DFT results

r²SCAN gives tetragonal Ni9 Y1 Zr2 (No. 123) a formation energy per atom of -0.34 eV atom⁻¹.

r²SCAN gives tetragonal Ba1 Sr2 Zn3 (No. 123) an unscreened Drude ħω_p of 4.46 eV, a minimum principal-axis bare plasma energy ħω_p,min of 4.02 eV, a lowest plasmon excitation energy of 9.02 eV, a −ε′/ε″ (633 nm) of 0.64, a solar absorptance of an opaque sample of 32 % and a visible light transmission (VLT) through a 10 nm film of 39 %.

r²SCAN predicts that Li3SbS3 (Pna21) has a rigidity modulus of 17.2 GPa, an elastic modulus (E) of 43.1 GPa, a ν of 0.25, a calculated density of 2.88 g cm⁻³, a bulk modulus of elasticity of 27.7 GPa and a universal anisotropy index (5G_V/G_R + K_V/K_R − 6) of 0.36.

r2SCAN+rVV10 gives monoclinic Br8 In2 Rb1 U1 (No. 10) a n(U 5f) per atom summed over filled states of 2.9, an occupied U 5f band centre relative to E_F of -1.16 eV, a n(Br 4p) per atom summed over filled states of 5.3 and an occupied Br 4p band centre relative to E_F of -3.07 eV.

r²SCAN gives cubic Ir2 U1 (No. 227) a d_NN(Ir–Ir) of 2.66 Å and a minimum U–Ir interatomic distance of 3.12 Å.

r2SCAN+rVV10 gives triclinic C11H12ClF3N2O2RuS (No. 2) a mean atoms-in-molecules (AIM) basin volume for Cl of 31.4 Å³ and a mean atoms-in-molecules (AIM) basin volume for F of 15.2 Å³.

r2SCAN+rVV10 gives hexagonal Mo1 S1 Se1 (No. 187) an elastic constant C11 of 209 GPa, an elastic constant C12 of 52.5 GPa, an elastic constant C13 of 11.0 GPa, an elastic constant C33 of 48.6 GPa and an elastic constant C44 of 15.5 GPa.

r²SCAN gives orthorhombic Al1 Hf1 Zn2 Zr1 (No. 38) a principal EFG component V_zz at the Hf site of -19.9 ×10²¹ V/m², an asymmetry parameter η of the Hf EFG tensor of 0.12, a modulus of the hafnium nuclear quadrupole coupling e²Qq/h of 1620 MHz, a highest ν_NQR(Hf) of 347 MHz, a principal EFG component V_zz at the Zr site of -7.25 ×10²¹ V/m² and an asymmetry parameter η of the Zr EFG tensor of 0.15.

r²SCAN gives tetragonal Eu1 Ge2 Mo2 N1 (No. 123) a n(Ge 4s) per atom summed over filled states of 1.2, an occupied Ge 4s band centre relative to E_F of -9.53 eV, a n(Ge 4p) per atom summed over filled states of 2.7, an occupied Ge 4p band centre relative to E_F of -3.44 eV, a n(N 2p) per atom summed over filled states of 4.0 and an occupied N 2p band centre relative to E_F of -5.54 eV.

r2SCAN+rVV10 predicts that orthorhombic CH4CsN3 (No. 62) has a formation energy relative to the convex hull of 0.0 meV atom⁻¹, an E_coh of 3.99 eV atom⁻¹ and a calculated density of 3.24 g cm⁻³.

r²SCAN predicts that Ca2Rh5InGe2 (P4/mbm) has an abs. cross section per particle volume (small sphere in water, 400–700 nm) of 21 μm²/μm³ and an abs. cross section per particle volume (small sphere in water, 700–1350 nm) of 5.6 μm²/μm³.

r²SCAN predicts that Y2CoRhGa (Imm2) has a n(Y 4d) per atom summed over filled states of 2.0, an occupied Y 4d band centre relative to E_F of -2.21 eV, a n(Co 3d) per atom summed over filled states of 7.8, an occupied Co 3d band centre relative to E_F of -1.85 eV, a n(Rh 4d) per atom summed over filled states of 8.4 and an occupied Rh 4d band centre relative to E_F of -2.64 eV.

r2SCAN+rVV10 predicts that C14H15NO7 (P21) has a hole mass along the b-axis of 18 m0, a hole eff. mass (25° from [101]) of 24 m0 and a hole eff. mass (18° from [10−1]) of 47 m0.

r²SCAN gives monoclinic ordered BaPt3Ge0.5Si0.5 (No. 12) a n(Ba 5p) per atom summed over filled states of 6.0, an occupied Ba 5p band centre relative to E_F of -13.24 eV, a n(Pt 5d) per atom summed over filled states of 9.2, an occupied Pt 5d band centre relative to E_F of -3.17 eV, a n(Ge 4s) per atom summed over filled states of 1.4 and an occupied Ge 4s band centre relative to E_F of -9.60 eV.

r2SCAN+rVV10 predicts that WMo3Se2S6 (P3m1) has an electron effective mass in the ab plane of 0.45 m0.

r²SCAN predicts that orthorhombic Ir1 Ru1 Y2 Zn1 (No. 44) has a formation energy per atom of -0.61 eV atom⁻¹.